Computed values

Formula & Space group & Case & Functional & Result \\
\hline
CaNi3Si2 & P6/mmm & - & PBEsol+DMFT & highest long-lived on-site d-electron moment in the paramagnetic (PM) phase 0.055 Bohr magnetons; max. d-shell μ$_{inst}$ 0.955 Bohr magnetons; quasiparticle mass renormalization 1.147 \\
Ca2HfTiO6 & I4/m & at 1.5 GPa & PBE0 & calculated lowest direct band-gap energy E$_{dir}$ 5.371 eV \\
CFN & I4mm & - & HSE06+BSE & exciton binding energy (lowest direct state) 4.177 eV; photon energy of the first optically allowed exciton resonance 4.431 eV; refractive index at 589 nm including excitonic effects 1.510 \\
CuBC4N4 & P-43m & +1% biaxial strain in the (110) plane & TM & total energy per atom referenced to zero strain 0.357 meV atom⁻¹; average in-plane stress (σ$_{xx}$ + σ$_{yy}$)/2 (tensile > 0) 0.239 GPa \\